DFT results

| Crystal | Space group | Theory | Formation energy [eV atom⁻¹] |
|---|---|---|---|
| AuGe3Te4 | No. 44 | r2SCAN+rVV10 | -0.01 |
| K3O9PaU2 | No. 164 | DFT-r2SCAN | -3.26 |
| IrMn2Ru | No. 123 | DFT-r2SCAN | -0.30 |
| Sr2Al3Si | R-3m | DFT-r2SCAN | -0.29 |